DFT-PBEsol predicts that Cd incorporated on the Mn sublattice in orthorhombic Al6Mn (#63) (on 1 of 6 sublattice sites) has a density of states within about 0.4 eV of the Fermi level of 0.357 states/eV per atom.

DFT-PBEsol predicts that a neutral Hf vacancy in MgSc2Hf (R-3m) (36-atom cell) (remark: doubtful: it relaxed to a cell whose proportions differ from the given one's by over 8%) has a density of states within about 0.4 eV of the Fermi level of 1.184 states/eV per atom.

DFT-HSE06 gives Ru incorporated on the Rh sublattice in rhombohedral CoLa6Rh (#148) (on 1 of 4 sublattice sites) a density of states within about 0.4 eV of the Fermi level of 0.871 states/eV per atom.

DFT-HSE06 gives a neutral Hf vacancy (7-fold site) in Hf2BN (Cmcm) (32-atom cell) a density of states within about 0.4 eV of the Fermi level of 0.229 states/eV per atom.

DFT-r2SCAN predicts that rhombohedral Ag2GaPdY4 (#166) has a density of states within about 0.4 eV of the Fermi level of 0.607 states/eV per atom.

DFT-HSE06 predicts that Zn substituting for Mg in MgZrPtPd (F-43m) (1 in 8) has a density of states within about 0.4 eV of the Fermi level of 0.488 states/eV per atom.

r²SCAN+SOC predicts that hexagonal GeN3Sc4 (#194) has a density of states within about 0.4 eV of the Fermi level of 0.170 states/eV per atom.

r²SCAN-L gives Hf incorporated on the Nb sublattice (next to 3 C and 3 N) in trigonal CMoN2Nb2 (#156) (on 1 of 8 sublattice sites) a density of states within about 0.4 eV of the Fermi level of 0.261 states/eV per atom.

OFR2 gives hexagonal Sc3Sn5 (#189) a density of states within about 0.4 eV of the Fermi level of 0.738 states/eV per atom.

MS0 predicts that Zr incorporated on the Nb sublattice (3-fold site) in rhombohedral C3HfNb2W (#160) (on 1 of 14 sublattice sites) has a density of states within about 0.4 eV of the Fermi level of 0.363 states/eV per atom.

DFT (LDA) predicts that V3Ir5 (Amm2) has a density of states within about 0.4 eV of the Fermi level of 0.861 states/eV per atom.

HISS gives a neutral Pd vacancy (site 2 of 5) in ZrPd14Au (P4/mmm) (32-atom cell) a density of states within about 0.4 eV of the Fermi level of 0.710 states/eV per atom.